When the silver cerium arsenide Ag2CeAs2 (space group P-3m1) is calculated with PET-OMat-S+D3(BJ) (machine-learned potential), the volume per atom is 21.3 Å3/atom.